First-principles data

Ba1 Fe1 O6 Si2 (P4/m, No. 83) | r2SCAN+U | highest magnetic moment on any atom 3.45 μ_B | magnetisation μ0M 0.00 T | energy of the lowest non-ferromagnetic order relative to the ferromagnetic state -37 meV per magnetic atom
Ni6 O11 U2 (I4/mmm, No. 139) | r2SCAN+U | highest magnetic moment on any atom 1.66 μ_B | magnetisation μ0M 0.00 T | energy of the lowest non-ferromagnetic order relative to the ferromagnetic state -64.4 meV per magnetic atom
Sr2MnOsO6 (P4/mnc) | r2SCAN+rVV10 | highest magnetic moment on any atom 3.11 μ_B | magnetisation μ0M 0.00 T | absolute spin polarisation at the Fermi level 0.0 % | energy of the lowest non-ferromagnetic order relative to the ferromagnetic state -170.3 meV per magnetic atom
Rb2CdPdCl6 (Fm-3m) | r2SCAN+rVV10 | highest magnetic moment on any atom 1.11 μ_B | magnetisation μ0M 0.00 T | energy of the lowest non-ferromagnetic order relative to the ferromagnetic state -124.6 meV per magnetic atom
Co2 O6 Sr1 Te1 (R3, No. 146) | r2SCAN+U | highest magnetic moment on any atom 2.64 μ_B | magnetisation μ0M 0.00 T | energy of the lowest non-ferromagnetic order relative to the ferromagnetic state -5 meV per magnetic atom
B4 Co1 La1 Os3 (P2, No. 3) | r²SCAN | highest magnetic moment on any atom 0.72 μ_B | magnetisation μ0M 0.00 T | absolute spin polarisation at the Fermi level 0.0 % | energy of the lowest non-ferromagnetic order relative to the ferromagnetic state -5 meV per magnetic atom
Co1 K1 O2 (P212121, No. 19) | r2SCAN+U | highest magnetic moment on any atom 2.70 μ_B | magnetisation μ0M 0.00 T | energy of the lowest non-ferromagnetic order relative to the ferromagnetic state -250.1 meV per magnetic atom
LaCo2Ni3 (Cmmm) | r²SCAN | highest magnetic moment on any atom 1.75 μ_B | magnetisation μ0M 0.58 T | absolute spin polarisation at the Fermi level 47 % | energy of the lowest non-ferromagnetic order relative to the ferromagnetic state 14 meV per magnetic atom
GdTcO4Br2 (I-4m2) | r2SCAN+rVV10 | highest magnetic moment on any atom 6.90 μ_B | magnetisation μ0M 0.00 T | energy of the lowest non-ferromagnetic order relative to the ferromagnetic state -1 meV per magnetic atom
Bi2 Mn2 Se5 (P-3m1, No. 164) | r²SCAN | highest magnetic moment on any atom 4.18 μ_B | magnetisation μ0M 0.00 T | energy of the lowest non-ferromagnetic order relative to the ferromagnetic state -237 meV per magnetic atom
F6 Mn1 Sn2 (P42/m, No. 84) | r2SCAN+U | highest magnetic moment on any atom 4.28 μ_B | magnetisation μ0M 0.00 T | energy of the lowest non-ferromagnetic order relative to the ferromagnetic state -1 meV per magnetic atom
EuTl3 (P63/mmc) | r²SCAN | highest magnetic moment on any atom 6.99 μ_B | magnetisation μ0M 0.00 T | absolute spin polarisation at the Fermi level 0.0 % | energy of the lowest non-ferromagnetic order relative to the ferromagnetic state -26 meV per magnetic atom